First-principles data

r²SCAN+rVV10 run on a free-standing (110) film of 3 cation layers cut from monoclinic (P21/c) ZrO2, bare (remark: this method missed its lab check) finished: bulk-referenced out-of-plane strain between cation planes 1 and 2 (labeled from the higher-vacuum-level side) = -4.0 %, bulk-referenced out-of-plane strain between cation planes 2 and 3 (labeled from the higher-vacuum-level side) = -5.6 %
r²SCAN+rVV10 run on freestanding (101)-oriented nonpolar Pbcn Hf0.5Zr0.5O2 thin film with a thickness of 3 cation layers, hkl relative to a 4.9 Å × 5.7 Å × 5.2 Å cell, alternating Hf and Zr cation planes, unpassivated (remark: this method missed its lab check; the film left that phase as it relaxed, and what it became depends on the search) finished: bulk-referenced out-of-plane strain between cation planes 1 and 2 (labeled from the higher-vacuum-level side) = -35.5 %, bulk-referenced out-of-plane strain between cation planes 2 and 3 (labeled from the higher-vacuum-level side) = 22.9 %